{"compound": "RuCoNiAl3", "space_group": "#156", "method": "r²SCAN", "atomic volume [Å3/atom]": 12}
{"compound": "W5Ag3", "space_group": "#12", "method": "DFT-LDA", "remark": "doubtful: it includes the strain energy of another functional's geometry", "ΔEf [eV/atom]": 0.6}
{"compound": "Nb6V5Ni", "space_group": "#71", "method": "HISS", "calculated band-gap energy [eV]": 0.0}
{"compound": "Mg3Cd2ZnTe6", "space_group": "#115", "system": "uniaxial [001] strain of +1.5%, laterally clamped", "method": "GGA-PBEsol", "strain energy [meV/atom]": 1.005, "uniaxial stress σ (positive in tension) [GPa]": 0.775}
{"compound": "Zr2Hf2PtSe10", "space_group": "#156", "system": "+0.75% [11-20] uniaxial strain", "method": "r2SCAN+rVV10", "atomic volume [Å3/atom]": 25}
{"compound": "COS", "space_group": "#160", "method": "LDA+SOC", "calculated lowest direct band-gap energy E_dir [eV]": 4.443}
{"compound": "LaY3Hf4O14", "space_group": "#166", "system": "ε_biax = -1% in the (0001) plane", "method": "HSE", "calculated lowest direct band-gap energy E_dir [eV]": 5.212, "strain energy [meV/atom]": 3.232, "avg. in-plane stress (+ = tension) [GPa]": -3.764}
{"compound": "MgAl", "space_group": "#12", "method": "r²SCAN", "remark": "doubtful", "average vF [10⁵ m/s]": 10.73}